Simulation summary

When As on O's site in monoclinic ZrO2 (space group P21/c) (on the 4e site with 3 Zr + 1 O neighbours at a mean 2.21 Å) is calculated with r2SCAN meta-GGA, the net atomic charge of As from Bader analysis, defect charge state +5 is 1.70 e, the net atomic charge of As from Bader analysis, defect charge state +3 is 0.63 e, the net atomic charge of As from Bader analysis, defect charge state +1 is -0.33 e and the net atomic charge of As from Bader analysis, defect charge state -1 is -1.26 e.
When As$_\text{Al}$ in Al$_{7}$BN$_{8}$ (space group Cm) (an ordered alloy, on the 4b site with 4 N neighbours at a mean 1.90 Å) is calculated with r2SCAN meta-GGA, the net atomic charge of As from Bader analysis, defect charge state +2 is 2.29 e, the net atomic charge of As from Bader analysis, defect charge state 0 is 1.25 e and the net atomic charge of As from Bader analysis, defect charge state -2 is 0.09 e.
When As$_\text{S}$ in 3R-MoS$_{2}$ (on the 3a site with 3 Mo neighbours at a mean 2.40 Å) is calculated with r²SCAN+rVV10, the net atomic charge of As from Bader analysis, defect charge state -1 is -0.29 e.
We ran r2SCAN meta-GGA on As$_\text{i}$ in tetragonal GeO$_{2}$ and found that its net atomic charge of As from Bader analysis, defect charge state +3 is 1.99 e and its net atomic charge of As from Bader analysis, defect charge state +1 is 1.15 e.